Computed values

## ZrCoSi (Pnma), (001) surface, 17.6 Å film
SG4 results
density of electronic states g(E) within roughly 0.2 eV on either side of the Fermi level: 0.818 states/eV per atom

## FePtCu (Imm2), (100) surface, 6.7 Å film
DFT (PBEsol) results
density of electronic states g(E) within roughly 0.2 eV on either side of the Fermi level: 0.709 states/eV per atom
spin polarization near the Fermi level: -45.73 %
largest local magnetic moment (spin contribution): 3.127 μB

## LaY3Zn3Ga (R3m)
r2SCAN+SOC results
remark: doubtful: it includes the strain energy of another functional's geometry
mixing energy relative to La4Zn3Ga and Y4Zn3Ga in the R-3m structure: 22.30 meV atom⁻¹

## Ti4Mn4VFe3Al4 (P-43m)
DFT (PBEsol) results
remark: doubtful
mean atomic volume: 13 A^3/atom